First-principles data

| formula | space group | case | theory | remark | result |
|---|---|---|---|---|---|
| surface dissociation of AlH(acac)* into AlH* and acac* on Al-terminated Ni2Al3(10-11) | - | acac: acetylacetonate | harmonic transition-state theory on r2SCAN+rVV10//rev-vdW-DF2 | the same calculation in rev-vdW-DF2 missed its lab check on barriers | 200 °C forward rate constant, log10(k/s⁻¹) 1.5; 300 °C forward rate constant, log10(k/s⁻¹) 3.6; 400 °C forward rate constant, log10(k/s⁻¹) 5.1; log10 of the site-normalized backward rate constant in s⁻¹ at unit coverages, 300 °C 3.7 |
| SiC (polytype 4H, P63mc) with 3.8×10²⁰ cm⁻³ of Bi impurities at 0.781% occupancy of the Si sublattice | - | periodic array of neutral dopants, site beside 4 C (quasi-cubic), at the undoped r2SCAN lattice, site symmetry 3m | DFT-r2SCAN | not checked against measurements; another form is close in energy, and other methods may prefer it | average relative change in lattice parameter for an unconstrained cell 0.187 %; c-axis lattice strain upon cell relaxation 0.198 %; lattice strain perpendicular to the c axis upon cell relaxation 0.182 %; linear lattice strain per unit dopant concentration 4.96 Å³; calculated band gap change due to dopant-induced lattice strain alone 0.000 eV |
| O vacancy with 2 N in place of 2 O beside it near the interface of orthorhombic Hf0.5Zr0.5O2(100) on amorphous SiO2 | - | at a depth of 0.7 Å in orthorhombic Hf0.5Zr0.5O2, measured from interface 1 | HISS | one site in one model; involves a charge at which two N have bonded as N2 or its anion; the defect moves or rebonds away from this site; includes a wider rearrangement of the stack; its depth differs with its charge; the same calculation in HSE06 missed its lab check | thermodynamic transition level (+6/+4) with respect to the valence band maximum of orthorhombic Hf0.5Zr0.5O2 1.99 eV |
| Ge(100)-(2×1):H with one H per dimer atom | - | etch step (*Ge)Ge(OH)3 + H2O(g) → *GeH + Ge(OH)4(g) (H2O breaking the last Ge-Ge back bond; once the site has reacted with 2 H2O), simulation cell of 1.28 nm² | r2SCAN+rVV10 | so low a frequency is only rough | lower bound on the imaginary frequency of the transition state 57 cm^-1 |
| SrO-terminated (001) face of tetragonal SrTiO3, bare to begin with, after each of 2.5 O per nm² is replaced by 2 Cl | - | surface area of 1.21 nm² per cell | r2SCAN+rVV10 | a rebuilt layer, which a real surface needn't reach; from a provisional projection | ICOHP before modification, averaged over the intact back bonds between O and lifted surface Sr bound to 4 added Cl -0.73 eV; post-modification average ICOHP of the intact back-bonds to O from a raised surface Sr coordinated to 4 added Cl -1.07 eV |
| rutile GeO2 | P4_2/mnm, No. 136 | As-N pair (As_{Ge}–N_{O}), charge +1, spin 1/2, about Cs symmetry, nucleus: Ge with 5 O at 1.86 to 1.88 Å and 1 N at 1.97 Å, 1.97 Å from the atom with the most spin | r2SCAN on HSE06 geometries | the isotropic part lacks core polarization | isotropic component of the germanium-73 hyperfine tensor 11.0 MHz; ⁷³Ge anisotropic hf coupling A_aniso (A∥ = A_iso + 2A_aniso) 0.46 MHz |
| 2×1 dimer-reconstructed diamond(100) surface, one F per dimer atom | - | etch step H(g) → H (on its neighbour C), with the surface's C-C parted (the first reaction of H• near the C-C back bond of (*C)2(*CF)CF), surface area of 1.01 nm² per cell | transition-state theory on r2SCAN+rVV10 | this method missed its lab check on barriers; a higher saddle may lie on the way; another bond may react more easily; semilocal DFT tends to lower or remove radicals' barriers | log10(rate/s⁻¹) per free site, from the gas at 1 Torr and 25 °C -20.1; log10(rate/s⁻¹) per free site, from the gas at 1 Torr and 250 °C -9.4; log10(rate/s⁻¹) per free site, from the gas at 1 Torr and 600 °C -3.8 |
| TaN | P-6m2, No. 187 | N-site Zn (Zn_{N}) | PBEsol on r2SCAN geometries | not checked against measurements; may not be converged with the cell's size | solution energy of Zn relative to bulk Zn and N2 9.30 eV |